DFT results

At the RPBE at r2SCAN's lattice level, the silicon–hafnium complex (SiZr–HfZr) in m-zirconium dioxide (charge 0, C1 symmetry, local vibrational mode: the 3rd highest of 3) (remark: its lab check passed, but had no case like this; the structure may be metastable in r2SCAN; may lie within the host's longitudinal optical band) shows a harmonic wavenumber of 799 1/cm. According to r2SCAN, the carbon–carbon complex (CO–CO) in HfO₂ (hafnia) [#29] (charge 0, at a 4-fold site of O, C1 symmetry, local vibrational mode: the highest of 2, mainly a stretch of C-C) (remark: its lab check passed, but had no case like this) has a harmonic wavenumber of 1368 1/cm and a harmonic frequency with both ¹²C atoms of the defect replaced by ¹³C of 1314 1/cm. According to rev-vdW-DF2, the band of the wag of H bonded to B and Ge (mixed with the rock of BH2 bonded to two Ge; twist of BH2 bonded to two Ge; one mode per cell) at the reacting site after the step B2H6(g) → BH3* + BH3(g) (at two bonded surface atoms (bare Ge and bare Ge)) on Ge(110) with adsorbed H covering the rest of the surface (A_cell = 1.4 nm²) (remark: the product may have lower forms) has a harmonic wavenumber of 379 1/cm. According to rev-vdW-DF2, the band of the rock of SiH3 bonded to Si (mixed with the rock of SiH3 bonded to Ge; 2 modes per cell) at the reacting site after the step Si2H6(g) → SiH3* + SiH3* (at two bonded surface atoms (bare Si and bare Ge)) on Si(110) with adsorbed H covering the rest of the surface (A_cell = 1.3 nm²) (remark: the product may have lower forms) has a harmonic freq. (intensity-weighted avg.) of 511 1/cm.